{"compound": "one phosphorus atom replacing aluminum in the outermost plane of the aluminum-terminated (110) face of gamma-TiAl", "system": "(hkl) based on the 4-atom cell", "method": "rev-vdW-DF2", "height of P relative to the top atomic plane of the clean surface [Å]": -0.34, "P displacement from the ideal lattice site [Å]": 0.34, "minimum P–Al interatomic distance [Å]": 2.48, "minimum P–Ti interatomic distance [Å]": 2.59, "atoms-in-molecules (AIM) charge of phosphorus [e]": -1.65, "maximum displacement of the host atoms [Å]": 0.08}
{"compound": "P in place of one Ti atom 1.3 Å below the Si-terminated C49-TiSi2(021) surface", "system": "axes a < c < b, P relaxes off the site", "method": "rev-vdW-DF2", "remark": "the real surface would probably be partly covered by its own adatoms; metastable, as the impurity lies lower away from the site", "height of P relative to the top atomic plane of the clean surface [Å]": 0.72, "P displacement from the ideal lattice site [Å]": 2.14, "minimum P–Si interatomic distance [Å]": 2.27, "atoms-in-molecules (AIM) charge of phosphorus [e]": -1.08, "maximum displacement of the host atoms [Å]": 1.16}
{"compound": "single P_Si defect 1.9 Å beneath the Si-terminated TaSi2(10-12) surface", "method": "rev-vdW-DF2", "height of P relative to the top atomic plane of the clean surface [Å]": -1.82, "P displacement from the ideal lattice site [Å]": 0.10, "minimum P–Si interatomic distance [Å]": 2.48, "minimum P–Ta interatomic distance [Å]": 2.51, "atoms-in-molecules (AIM) charge of phosphorus [e]": -1.03, "maximum displacement of the host atoms [Å]": 0.08}
{"compound": "single P-for-Mo substitution in the uppermost atomic plane of Mo(111)", "method": "rev-vdW-DF2", "height of P relative to the top atomic plane of the clean surface [Å]": -0.08, "P displacement from the ideal lattice site [Å]": 0.08, "minimum P–Mo interatomic distance [Å]": 2.46, "atoms-in-molecules (AIM) charge of phosphorus [e]": -0.83, "maximum displacement of the host atoms [Å]": 0.09}
{"compound": "P substituting for one Al atom in the top layer of Al/Ir-terminated IrAl(110)", "method": "rev-vdW-DF2", "height of P relative to the top atomic plane of the clean surface [Å]": 0.01, "P displacement from the ideal lattice site [Å]": 0.01, "minimum P–Ir interatomic distance [Å]": 2.51, "atoms-in-molecules (AIM) charge of phosphorus [e]": -0.02, "maximum displacement of the host atoms [Å]": 0.12}
{"compound": "single P_Sc defect 2.6 Å beneath the Sc-terminated ScSi(010) surface", "system": "axes c < a < b, P relaxes off the site", "method": "rev-vdW-DF2", "height of P relative to the top atomic plane of the clean surface [Å]": -3.51, "P displacement from the ideal lattice site [Å]": 0.88, "minimum P–Si interatomic distance [Å]": 2.18, "atoms-in-molecules (AIM) charge of phosphorus [e]": -1.21, "maximum displacement of the host atoms [Å]": 0.30}
{"compound": "P in place of one Si atom 0.6 Å below the Si-terminated hexagonal MoSi2(10-11) surface", "method": "rev-vdW-DF2", "height of P relative to the top atomic plane of the clean surface [Å]": -0.58, "P displacement from the ideal lattice site [Å]": 0.03, "minimum P–Si interatomic distance [Å]": 2.50, "minimum P–Mo interatomic distance [Å]": 2.51, "atoms-in-molecules (AIM) charge of phosphorus [e]": -0.63, "maximum displacement of the host atoms [Å]": 0.05}
{"compound": "P_Nb in NbSi2(10-12) (Si-terminated, site depth 0.7 Å)", "system": "structural relaxation displaces phosphorus from the site", "method": "rev-vdW-DF2", "height of P relative to the top atomic plane of the clean surface [Å]": 0.71, "P displacement from the ideal lattice site [Å]": 2.03, "minimum P–Si interatomic distance [Å]": 2.27, "minimum P–Nb interatomic distance [Å]": 2.66, "atoms-in-molecules (AIM) charge of phosphorus [e]": -0.77, "maximum displacement of the host atoms [Å]": 0.81}
{"compound": "P adsorbed on Al-terminated Al3Ta(110)", "system": "phosphorus coverage of 1.4 nm⁻², most stable position", "method": "rev-vdW-DF2", "height of P relative to the top atomic plane of the clean surface [Å]": 1.37, "minimum P–Al interatomic distance [Å]": 2.29, "minimum P–Ta interatomic distance [Å]": 2.75, "atoms-in-molecules (AIM) charge of phosphorus [e]": -1.56}
{"compound": "subsurface interstitial P under the Si-terminated CoSi2(111) surface", "system": "2.0 P atoms/nm², most stable site 2.58 to 5.16 Å deep", "method": "rev-vdW-DF2", "remark": "metastable, as a structure with a displaced host atom lies over 1 eV lower", "height of P relative to the top atomic plane of the clean surface [Å]": -5.03, "minimum P–Si interatomic distance [Å]": 2.18, "minimum P–Co interatomic distance [Å]": 2.27, "atoms-in-molecules (AIM) charge of phosphorus [e]": -0.85}
{"compound": "P in place of one N atom in the top plane of the N-terminated ε-TaN(10-11) surface", "method": "rev-vdW-DF2", "height of P relative to the top atomic plane of the clean surface [Å]": 0.75, "P displacement from the ideal lattice site [Å]": 0.75, "minimum P–Ta interatomic distance [Å]": 2.42, "atoms-in-molecules (AIM) charge of phosphorus [e]": -1.05, "maximum displacement of the host atoms [Å]": 0.09}
{"compound": "single P-for-Rh substitution in the uppermost atomic plane of Rh(100)", "method": "rev-vdW-DF2", "height of P relative to the top atomic plane of the clean surface [Å]": -0.26, "P displacement from the ideal lattice site [Å]": 0.26, "minimum P–Rh interatomic distance [Å]": 2.46, "atoms-in-molecules (AIM) charge of phosphorus [e]": -0.05, "maximum displacement of the host atoms [Å]": 0.03}
{"compound": "P in place of one Ti atom 4.0 Å below the Al-terminated Al3Ti(110) surface", "system": "P relaxes off the site", "method": "rev-vdW-DF2", "height of P relative to the top atomic plane of the clean surface [Å]": -2.38, "P displacement from the ideal lattice site [Å]": 1.64, "minimum P–Al interatomic distance [Å]": 2.43, "minimum P–Ti interatomic distance [Å]": 2.82, "atoms-in-molecules (AIM) charge of phosphorus [e]": -1.79, "maximum displacement of the host atoms [Å]": 1.15}
{"compound": "Al-terminated RuAl(100) with one Al atom in the surface plane replaced by P", "method": "rev-vdW-DF2", "height of P relative to the top atomic plane of the clean surface [Å]": -0.11, "P displacement from the ideal lattice site [Å]": 0.11, "minimum P–Ru interatomic distance [Å]": 2.35, "minimum P–Al interatomic distance [Å]": 2.75, "atoms-in-molecules (AIM) charge of phosphorus [e]": -0.27, "maximum displacement of the host atoms [Å]": 0.07}
{"compound": "substitutional P at a top-layer Si site of the Si-terminated tetragonal WSi2(112) surface", "method": "rev-vdW-DF2", "height of P relative to the top atomic plane of the clean surface [Å]": 0.14, "P displacement from the ideal lattice site [Å]": 0.43, "minimum P–Si interatomic distance [Å]": 2.36, "minimum P–W interatomic distance [Å]": 2.61, "atoms-in-molecules (AIM) charge of phosphorus [e]": -0.58, "maximum displacement of the host atoms [Å]": 0.27}
{"compound": "P/W(110)", "system": "phosphorus coverage of 1.8 nm⁻², most stable position", "method": "rev-vdW-DF2", "height of P relative to the top atomic plane of the clean surface [Å]": 1.73, "minimum P–W interatomic distance [Å]": 2.40, "atoms-in-molecules (AIM) charge of phosphorus [e]": -0.71}
{"compound": "Si-terminated MnP-type RhSi(011) with P substituted for one Rh atom 0.8 Å below the surface", "system": "off-site relaxation of P, indices for a cell with b < a < c", "method": "rev-vdW-DF2", "remark": "metastable, as the impurity lies lower away from the site", "height of P relative to the top atomic plane of the clean surface [Å]": 0.71, "P displacement from the ideal lattice site [Å]": 1.73, "minimum P–Si interatomic distance [Å]": 2.28, "minimum P–Rh interatomic distance [Å]": 2.36, "atoms-in-molecules (AIM) charge of phosphorus [e]": -0.80, "maximum displacement of the host atoms [Å]": 1.01}